Calculations on a pair made of F replacing O and N replacing O in A-La2O3 (charge -1, spin 1/2, on the O site with 6 La at a mean 2.73 Å and the O site with 4 La at a mean 2.39 Å, about Cs symmetry, nucleus: La with 7 O at 2.31 to 2.77 Å, 3.96 Å from the atom with the most spin) with DFT-HSE06 (remark: hardly checked against measurements for such a metal; this charge is never the stable one; the defect's images may have set the spin's place; the orbital term is left out, and may be large; the isotropic part lacks core polarization) yield a ¹³⁹La Fermi contact hyperfine coupling of 15.9 MHz and a lanthanum-139 axial hyperfine parameter b (with A∥ = a + 2b) of 0.39 MHz.